DFT results

We ran GGA-PBEsol on BeCN<sub>2</sub> [I-4m2] (remark: doubtful) and found that its hole effective mass m<sub>h</sub>* harmonically averaged over directions is 0.748 mₑ.